{"compound": "POF3 on Ru(0001)", "method": "r²SCAN+rVV10//rev-vdW-DF2", "remark": "the same calculation in rev-vdW-DF2 missed its lab check on binding energies; some starts fell apart, so it may be short-lived", "harmonic free energy of adsorption at 10 Pa (200 °C) [eV]": 0.15, "harmonic free energy of adsorption at 10 Pa (300 °C) [eV]": 0.40, "harmonic free energy of adsorption at 10 Pa (400 °C) [eV]": 0.64}